Computed values

rutile SnO2(110) bearing terminal and bridging OH at 4.7 and 4.7 nm⁻² respectively, C atom (in C2H6GaO; bonded to 3 H and C) of the adsorbed product of the step O-GaEt2* + H2O → O-GaEt(OH)* + C2H6 (earlier: GaEt3 binds at O-H and loses Et as C2H6), coverage 0.78 per nm²
functional: r²SCAN ΔSCF on r²SCAN+rVV10 geometries
remark: not checked against measurements; the product may have lower forms
C 1s CLS (zero at C attached to 3 H and C in gas-phase Et3Ga): -0.52 eV
initial-state part of the C 1s shift (relative to C bonded to 3 H and C in gaseous GaEt3): 0.39 eV
ΔEFS(C 1s) relative to C bonded to 3 H and C in gaseous GaEt3: -0.91 eV

Ir(100) with adsorbed BHF
functional: optB88-vdW//rev-vdW-DF2
remark: the same calculation in rev-vdW-DF2 missed its lab check; some starts fell apart, so it may be short-lived
ΔEf (vs. BH3(g), HF(g), H2(g)): -2.57 eV

O vacancy with added F near the interface of amorphous Al2O3 on β-Ga2O3(-201), 3.1 Å into the amorphous Al2O3 from interface 1
functional: r2SCAN meta-GGA
remark: one site in one model; a lower structure may be missing; not checked against measurements
binding energy (positive if bound) relative to a free F atom (Fermi level at the VBM of β-Ga2O3): 3.38 eV
binding energy (positive if bound) relative to a free F atom (Fermi level at mid-gap of β-Ga2O3): 4.89 eV
binding energy (positive if bound) relative to a free F atom (Fermi level at the CBM of β-Ga2O3): 6.40 eV

α-Al2O3 [R-3c], Pd on Al's site, charge -1, spin 1, about C3 symmetry, nucleus: Al with 6 O at 1.81 to 1.99 Å, 3.56 Å from the atom with the most spin, mean of 3 alike
functional: HSE06 hybrid DFT
remark: the isotropic part lacks core polarization
a_iso(²⁷Al): 1.13 MHz
b(²⁷Al) = (A∥ − A_iso)/2: 0.49 MHz

(101) surface of α-cristobalite SiO2 with a single-silanol density of 4.9 nm⁻², O atom (in C2H5OSb; bonded to C and Sb) of the adsorbed product of the step O-Sb(OEt)2* + H → O-Sb(OEt)* + EtOH (earlier: Sb(OEt)3 binds at O-H and loses OEt as EtOH), coverage 0.61 per nm²
functional: r²SCAN ΔSCF on r²SCAN+rVV10 geometries
remark: its lab check passed, but had no case like this; the product may have lower forms
initial-state part of BE(O 1s) − BE(substrate O 1s): -0.56 eV

interstitial H in a non-crystalline In-Al-Zn mixed oxide (In:Al:Zn = 3:1:2 by moles of metal), 154-atom sample no. 6
functional: HSE06 hybrid DFT
remark: a learned potential made the glass; the activation energy is too high, to judge by measurements on In-Ga-Zn oxides
long-range Em from the lowest-energy site in the +1 charge state: 1.11 eV

beta-trisilicon tetranitride, nearest-neighbor Ge_Si–C_Si pair, net spin 1 μB at charge -1 and 0 μB at charge -2
functional: HISS + one-dimensional multiphonon theory with HSE06 coupling
remark: from an extrapolated curve; other routes probably dominate; such values missed their lab check badly, and real capture can be far faster
direct multiphonon-emission cross section for valence-band hole capture at 300 K, q = -2: 9e-21 cm²

amorphous 1:1:2 indium-gallium-zinc oxide, In atom (neighbours O at 2.15, 2.16, 2.19, 2.20, 2.33 and 2.60 Å; nearest metal Zn at 3.16 Å; 3.96 Å from the defect) at an O vacancy holding one H (charge 0; as H on metal; the missing O was bonded to 1 In, 1 Ga and 1 Zn; nearest metals In at 2.0 Å, Zn at 2.2 Å, Ga at 2.4 Å, Zn at 3.1 Å and Zn at 3.2 Å)
functional: HSE06 on r²SCAN geometries
remark: a learned potential made the glass; it may ionize in a larger cell; this form is never the stable one in HSE06
s-channel spin population in the atom's projector augmented-wave sphere: 0.005 electrons
p component of the local spin magnetization in the PAW sphere: 0.002 electrons
d-orbital spin population in the atom's PAW sphere: 0.000 electrons

Mo [Im-3m], W-C pair (W on Mo's site and interstitial C), 108-site supercell, 2.18 Å apart, sharing 4 host neighbours, C beside 5 Mo
functional: RPBE on rescaled r²SCAN geometries
remark: not checked against measurements
binding energy Eb (positive values indicate an attractive interaction): -0.051 eV

COH* dissociation into OH* and C* on the Al-terminated NiAl(100) surface
functional: optB88-vdW//rev-vdW-DF2
remark: the same calculation in rev-vdW-DF2 missed its lab check; the saddle has no imaginary mode on a rigid slab
Ea from the adsorbed reactant: 0.34 eV

amorphous 1:4:1 indium-gallium-zinc oxide, O atom (of a hydroxyl; neighbours Zn at 1.96 Å (which has 4 O), Ga at 2.12 Å (5 O), In at 2.52 Å (6 O); H at 0.961 Å; 0.96 Å from the defect) at interstitial H (charge -1; as a hydroxyl; nearest metals Ga at 2.4 Å, Zn at 2.4 Å, Ga at 2.5 Å, Ga at 2.5 Å and In at 2.8 Å)
functional: r²SCAN ΔSCF
remark: a learned potential made the glass; metals trap two of the electrons, and in HSE06 such forms are almost never as stable as charge +1; without the cell's charged background, about 0.2 eV higher per unit of positive charge
O 1s core-level binding energy shift relative to the O average in the defect-free film: 0.41 eV

zinc-blende gallium monophosphide, point defect Nb_Ga, charge +1, spin 1/2, about D2d symmetry, nucleus: Ga with 4 P at 2.35 to 2.38 Å, 3.91 Å from the atom with the most spin, mean of 8 alike
functional: PBEsol on HSE06 geometries
Voronoi spin population of the atom: 0.016 electrons